{"compound": "InB4PSb2As2", "space_group": "P1", "method": "r²SCAN", "average distance from As to its 3 nearest neighbors [angstrom]": 2.149}
{"compound": "ScBi2AsSe4Te2", "space_group": "Cm", "method": "r2SCAN+D3(BJ)", "average distance from As to its 3 nearest neighbors [angstrom]": 2.678, "average distance from Bi to its 3 nearest neighbors [angstrom]": 2.881}
{"compound": "La2Pt2SbAs", "space_group": "C2/m", "method": "r²SCAN", "average distance from As to its 3 nearest neighbors [angstrom]": 2.519, "average distance from Sb to its 3 nearest neighbors [angstrom]": 2.662}
{"compound": "NaAsS2", "space_group": "Cc", "method": "r²SCAN", "average distance from As to its 3 nearest neighbors [angstrom]": 2.286}